Formula & Symmetry & Functional & Calculated band gap [eV] \\
\hline
LiCu5P2 & Immm & r²SCAN & 0.00 \\